Simulation summary

When In substituting for Hf near the a-HfO2/a-InGaZn4O7 interface (at a depth of 2.0 Å in amorphous HfO2 from interface 2, 8-fold coordinated by O) is calculated with r²SCAN (remark: one site in one model; the glass itself may hold the carrier; includes a wider rearrangement of the stack; not converged with the cell's size; the same calculation in HSE06 missed its lab check), the (0/-1) charge transition level above the VBM of amorphous InGaZn4O7 is 0.44 eV.
When interstitial Ga near the a-Al2O3/a-InGaZn4O7 interface (interface 1, 1.0 Å into a-InGaZn4O7, charge +3: bonded to 5 O, charge +1: bonded to 3 O + 1 Zn) is calculated with HSE (remark: one site in one model; one charge is only metastable; includes a wider rearrangement of the stack; the defect moves or rebonds away from this site; this method missed its lab check), the (+3/+2) charge transition level above the VBM of amorphous InGaZn4O7 is 3.77 eV, the EC − Et (+3/+2, a-InGaZn4O7) is -1.30 eV, the (+3/+2) charge transition level above the VBM of amorphous Al2O3 is 3.66 eV, the EC − Et (+3/+2, a-Al2O3) is 1.77 eV, the (+3/+1) charge transition level above the VBM of amorphous InGaZn4O7 is 2.91 eV and the EC − Et (+3/+1, a-InGaZn4O7) is -0.44 eV.